Calculated properties

According to ωB97M-V//ωB97X-D3(BJ), H⁻ formation from gaseous CH2FBr by electron-induced ion-pair dissociation, leaving CHFBr⁺ (remark: not checked against measurements) has a thermodynamic energy threshold E_thr at 0 K of 11.69 eV.
At the ωB97M-V//ωB97X-D3(BJ) level, the gas-phase dissociative electron attachment e⁻ + IrCp(NMe3) → Ir(NMe3) + Cp⁻ (remark: not checked against measurements) shows a thermodynamic energy threshold E_thr at 0 K of 1.67 eV.
At the PBE0-D3(BJ)//ωB97X-D3(BJ) level, the gas-phase dissociative ionization e⁻ + IrMeCl → IrMe⁺ + Cl + 2 e⁻ (remark: not checked against measurements; a ground state's spin is unsure) shows a thermodynamic energy threshold E_thr at 0 K of 11.62 eV.
According to ωB97M-V//ωB97X-D3(BJ), the gas-phase dissociative electron attachment e⁻ + SnH2(tBu) → SnH2⁻ + tBu (remark: not checked against measurements) has a thermodynamic energy threshold E_thr at 0 K of 0.18 eV.
At the PBE0-D3(BJ)//ωB97X-D3(BJ) level, the gas-phase dissociative electron attachment e⁻ + Co(SiH3)(CO) → Co(CO)⁻ + SiH3 (remark: not checked against measurements) shows a thermodynamic energy threshold E_thr at 0 K of 1.93 eV.
According to ωB97M-V//ωB97X-D3(BJ), the gas-phase dissociative ionization e⁻ + ZrCl4(SMe2) → ZrCl3(SMe2)⁺ + Cl + 2 e⁻ (remark: not checked against measurements) has a thermodynamic energy threshold E_thr at 0 K of 10.87 eV.
According to ωB97M-V//ωB97X-D3(BJ), the gas-phase ion-pair formation e⁻ + HfCp2F2 → HfCpF2⁺ + Cp⁻ + e⁻ (remark: not checked against measurements) has a thermodynamic energy threshold E_thr at 0 K of 8.96 eV.
At the PBE0-D3(BJ)//ωB97X-D3(BJ) level, the gas-phase dissociative ionization e⁻ + MnCl(CO)2 → Mn(CO)2⁺ + Cl + 2 e⁻ (remark: not checked against measurements) shows a thermodynamic energy threshold E_thr at 0 K of 10.77 eV.
According to ωB97M-V//ωB97X-D3(BJ), the gas-phase dissociative ionization e⁻ + Ru(CO)3(NCMe) → Ru(CO)2(NCMe)⁺ + CO + 2 e⁻ (NCMe: acetonitrile) (remark: not checked against measurements; far from the other functionals) has a thermodynamic energy threshold E_thr at 0 K of 7.66 eV.
At the ωB97M-V//ωB97X-D3(BJ) level, the gas-phase dissociative electron attachment e⁻ + InMe(hfac) → In(hfac) + CH3⁻ (hfac: hexafluoroacetylacetonato) (remark: not checked against measurements) shows a thermodynamic energy threshold E_thr at 0 K of 0.63 eV.
At the CCSD(T)//ωB97X-D3(BJ) level, the gas-phase dissociative electron attachment e⁻ + CF3OCF=CF2 → CF2CFO + CF3⁻ (parent molecule: perfluoro(methyl vinyl ether)) (remark: not checked against measurements) shows a thermodynamic energy threshold E_thr at 0 K of 0.71 eV.
According to r²SCAN-D4//ωB97X-D3(BJ), the electron-attachment-induced cleavage of vapor-phase CF3CH2CHF2 into neutral CF3CH2CHF and the atomic fluorine anion (parent molecule: 1,1,1,3,3-pentafluoropropane) (remark: not checked against measurements) has a thermodynamic energy threshold E_thr at 0 K of 1.64 eV.
At the PBE0-D3(BJ)//ωB97X-D3(BJ) level, the gas-phase dissociative electron attachment e⁻ + Ir(hfac)(cod) → Ir(cod) + hfac⁻ (cod: 1,5-cyclooctadiene, hfac: hexafluoroacetylacetonato) (remark: not checked against measurements) shows a thermodynamic energy threshold E_thr at 0 K of 1.40 eV.
According to CCSD(T)//ωB97X-D3(BJ), CFI⁻ formation by electron attachment to gas-phase CF2I with loss of a neutral fluorine atom (remark: not checked against measurements) has a thermodynamic energy threshold E_thr at 0 K of 2.51 eV.
According to B2GP-PLYP-D3(BJ)//ωB97X-D3(BJ), the gas-phase dissociative ionization e⁻ + Fe(CO)3(NMe3) → Fe(CO)2(NMe3)⁺ + CO + 2 e⁻ (remark: not checked against measurements; spin-contaminated; a ground state's spin is unsure) has a thermodynamic energy threshold E_thr at 0 K of 7.27 eV.
According to CCSD(T)//ωB97X-D3(BJ), the gas-phase dissociative electron attachment e⁻ + LaCp → La + Cp⁻ (remark: not checked against measurements; a ground state's spin is unsure; spin-contaminated; an atom's spin-orbit lowering may be too small) has a thermodynamic energy threshold E_thr at 0 K of 2.29 eV.
According to B2GP-PLYP-D3(BJ)//ωB97X-D3(BJ), the gas-phase dissociative ionization e⁻ + ZnH(tBu) → Zn(tBu) + H⁺ + 2 e⁻ (remark: not checked against measurements) has a thermodynamic energy threshold E_thr at 0 K of 16.65 eV.
At the ωB97M-V//ωB97X-D3(BJ) level, the gas-phase dissociative electron attachment e⁻ + SiMe(SH) → SiMe + SH⁻ (remark: not checked against measurements) shows a thermodynamic energy threshold E_thr at 0 K of 1.59 eV.
At the r²SCAN-D4//ωB97X-D3(BJ) level, the gas-phase dissociative electron attachment e⁻ + InMe(NHMe) → InMe⁻ + NHMe (remark: not checked against measurements) shows a thermodynamic energy threshold E_thr at 0 K of 1.02 eV.
According to PBE0-D3(BJ)//ωB97X-D3(BJ), the gas-phase reaction e + C3F6 → CF3CCF2 + F⁺ + 2e (parent molecule: hexafluoropropene) has a thermodynamic energy threshold E_thr at 0 K of 22.44 eV.
According to r²SCAN-D4//ωB97X-D3(BJ), the gas-phase dissociative electron attachment e⁻ + InMe(NMe3) → In(NMe3) + CH3⁻ (remark: not checked against measurements) has a thermodynamic energy threshold E_thr at 0 K of 2.22 eV.
At the CCSD(T)//ωB97X-D3(BJ) level, the gas-phase dissociative electron attachment e⁻ + C2F5Br → CF2Br⁻ + CF3 (parent molecule: bromopentafluoroethane) (remark: not checked against measurements) shows a thermodynamic energy threshold E_thr at 0 K of 1.68 eV.
According to ωB97M-V//ωB97X-D3(BJ), H⁻ formation from gaseous CuHCl by electron-induced ion-pair dissociation, leaving CuCl⁺ (remark: not checked against measurements) has a thermodynamic energy threshold E_thr at 0 K of 10.75 eV.
According to ωB97M-V//ωB97X-D3(BJ), the gas-phase EI fragmentation pathway MoH(CO)2 + e⁻ → [MoH(CO)]⁺ + CO + 2e⁻ (remark: not checked against measurements) has a thermodynamic energy threshold E_thr at 0 K of 8.50 eV.
According to B2GP-PLYP-D3(BJ)//ωB97X-D3(BJ), the gas-phase EI fragmentation CHBrI + e⁻ → [CHBr]⁺ + I + 2e⁻ (remark: not checked against measurements) has a thermodynamic energy threshold E_thr at 0 K of 11.31 eV.
At the B2GP-PLYP-D3(BJ)//ωB97X-D3(BJ) level, dissociative electron capture by GeCl3(NC4H8) in the gas phase giving GeCl3 + NC4H8⁻ (ligand: pyrrolidino) (remark: not checked against measurements) shows a thermodynamic energy threshold E_thr at 0 K of 2.63 eV.
According to CCSD(T)//ωB97X-D3(BJ), the gas-phase reaction e + ZnCl2 → ZnCl + Cl⁺ + 2e (remark: not checked against measurements) has a thermodynamic energy threshold E_thr at 0 K of 17.38 eV.
According to B2GP-PLYP-D3(BJ)//ωB97X-D3(BJ), the gas-phase dissociative ionization e⁻ + HfCl3(OAc) → HfCl3⁺ + OAc + 2 e⁻ (remark: not checked against measurements) has a thermodynamic energy threshold E_thr at 0 K of 13.50 eV.
According to B2GP-PLYP-D3(BJ)//ωB97X-D3(BJ), the gas-phase dissociative ionization e⁻ + AlMe2(NMe2) → AlMe(NMe2)⁺ + CH3 + 2 e⁻ (remark: not checked against measurements) has a thermodynamic energy threshold E_thr at 0 K of 9.69 eV.
At the PBE0-D3(BJ)//ωB97X-D3(BJ) level, the electron-attachment-induced cleavage of vapor-phase SnFCl into neutral SnF and the atomic chlorine anion (remark: not checked against measurements) shows a thermodynamic energy threshold E_thr at 0 K of 0.51 eV.
According to PBE0-D3(BJ)//ωB97X-D3(BJ), Cl⁻ formation from gaseous ZrCl4(PH3) by electron-induced ion-pair dissociation, leaving ZrCl3(PH3)⁺ (remark: not checked against measurements) has a thermodynamic energy threshold E_thr at 0 K of 7.57 eV.
According to r²SCAN-D4//ωB97X-D3(BJ), the gas-phase dissociative ionization e⁻ + ZrCl(OMe) → ZrCl⁺ + OCH3 + 2 e⁻ (remark: not checked against measurements; a ground state's spin is unsure) has a thermodynamic energy threshold E_thr at 0 K of 11.66 eV.